First-principles data

LaNiRuGe2 (I-4m2, No. 119), (100) facet, 10.2 Å film
functional: HISS
remark: doubtful: it includes the strain energy of another functional's geometry
surface formation energy: 1.60 J/m2

CdZn2S2Se (R3m, No. 160), (11-20) facet, 5.9 Å film
functional: LDA
remark: doubtful: it includes the strain energy of another functional's geometry
surface formation energy: 0.46 J/m2